Simulation summary

[r2SCAN] a-HfO2 with OH at 6.7 per nm², then bromine-substituted (Br for OH, 3.3 per nm²), recoil ejection of Hf from the surface, kick along the outward normal to Hf, 5 Hf-O and 2 Hf-Br bonds to the surface, 3.55 Å below the highest atom, 1.19 nm² cell at 0 K (remark: a learned potential made the glass): pre-kick mean Hf-O bond length to the surface = 2.10 Å, pre-kick mean Hf-Br bond length to the surface = 2.96 Å, q_Bader of the kicked Hf (before the kick) = 2.56 e, pre-recoil average Bader net charge of the bromine atoms bonded to it = -0.66 e, pre-recoil average Bader net charge of the oxygen atoms bonded to it = -1.31 e